According to HSE06, a (110)-oriented surface of tetragonal MgCa4 (I4/m, tetragonal) (d_slab = 20.3 Å) has a calculated energy gap of 0.0 eV. At the PBEsol+DMFT level, Sr2Ti2Bi2OF2 (I4/mmm) shows a calculated energy gap of 0.0 eV. At the rev-vdW-DF2 level, an ultrathin sheet of monoclinic Sn4TiS8Se2 (C2/m, monoclinic) (1 monolayer) shows a calculated energy gap of 0.2 eV. At the HSE06 level, a (110)-oriented surface of cubic ordered Ta0.5Nb0.5W (Fm-3m, cubic) (d_slab = 11.3 Å) shows a calculated energy gap of 0.0 eV. At the EV93 level, a (11-20)-oriented surface of trigonal Ni2LaMgAs2 (P-3m1, trigonal) (d_slab = 8.2 Å) shows a calculated energy gap of 0.0 eV. According to r2SCAN, the (110) surface of Ti3Nb2Ru5 (P2/m) (8.4 Å film) has a calculated energy gap of 0.0 eV. At the HSE06 level, Fe9Al8In4 (P1) shows a calculated energy gap of 0.0 eV. At the LDA level, orthorhombic PdTa5 (Cmmm, orthorhombic) shows a calculated energy gap of 0.0 eV.